{"compound": "NH-decorated O vacancy near the interface of amorphous SiO2 on a MoS2 monolayer", "system": "z = 1.8 Å into amorphous SiO2, with z = 0 at interface 1", "method": "HISS", "remark": "one site in one model; not checked against measurements", "passivation reaction energy (negative if exothermic) exchanging atoms with N2 molecules and H2 molecules (Fermi level at mid-gap of monolayer MoS2) [eV]": -3.57, "passivation reaction energy (negative if exothermic) from NH3, releasing H2 (Fermi level at mid-gap of monolayer MoS2) [eV]": -2.34}
{"compound": "an O vacancy with added NH near the interface of SiO2 on Si(001) (model 2)", "system": "5.2 Å into the amorphous SiO2 from interface 1", "method": "HSE06", "remark": "one site in one model; not checked against measurements", "ΔE of passivation with N2 and H2 molecular references at E_F = E_midgap(Si), negative = exothermic [eV]": -3.31, "passivation reaction energy (negative if exothermic) from NH3, releasing H2, Fermi level at mid-gap of Si [eV]": -2.20}
{"compound": "As dangling bond (backed by two Ga) with added NH2 near the interface of Al2O3 on As-terminated GaAs(001)", "system": "0.7 Å beneath the top (001) surface of GaAs, As-terminated, in contact with Al2O3, interface 1", "method": "r²SCAN", "remark": "one site in one model; the site was built around H, so may be tight; a lower structure may be missing; the passivant also bonds to other atoms; a nearby site is lower; a lower state of another sort isn't counted; not checked against measurements", "passivation energy with atoms taken from or released to N2 and H2 molecules, E_F at mid-gap of GaAs (negative exothermic) [eV]": -0.98, "defect passivation reaction energy from NH3 evolving 1/2 H2, exothermic negative, E_F at midgap of GaAs [eV]": 0.01}
{"compound": "Al dangling bond (backed by three N) with added NH2 near the interface of Si3N4 on the polar faces of Al0.25Ga0.75N", "system": "in Al0.25Ga0.75N, 0.7 Å from the metal-polar Al0.25Ga0.75N(0001)/Si3N4 interface (no. 1)", "method": "HSE06", "remark": "one site in one model; the site was built around H, so may be tight; a lower structure may be missing; its depth differs with its charge; not checked against measurements", "passivation energy with atoms taken from or released to N2 and H2 molecules, E_F at mid-gap of Al0.25Ga0.75N (negative exothermic) [eV]": -0.69, "defect passivation reaction energy from NH3 evolving 1/2 H2, exothermic negative, E_F at midgap of Al0.25Ga0.75N [eV]": 0.42}
{"compound": "a Si dangling bond (backed by three Si) with added NH2 near the interface of Al2O3 on Si(001)", "system": "0.9 Å into the Si from interface 1, the upper (001) face of Si against Al2O3", "method": "HISS", "remark": "one site in one model; the site was built around H, so may be tight; a lower structure may be missing; the passivant also bonds to other atoms; its depth differs with its charge; not checked against measurements", "ΔE of passivation with N2 and H2 molecular references at E_F = E_midgap(Si), negative = exothermic [eV]": -2.45, "defect passivation energy with NH3 as the reactant and 1/2 H2 as the byproduct (Fermi energy at the center of the silicon bandgap, negative if exothermic) [eV]": -1.22}
{"compound": "O vacancy with added NH near the interface of HfO2/SiO2 on Si(001) (model 2)", "system": "in the silicon, 0.0 Å away from interface 1 with SiO2, top (001) face", "method": "HISS", "remark": "one site in one model; not checked against measurements", "ΔE of passivation with N2 and H2 molecular references at E_F = E_midgap(Si), negative = exothermic [eV]": -2.40, "passivation reaction energy (negative if exothermic) from NH3, releasing H2, Fermi level at mid-gap of Si [eV]": -1.17}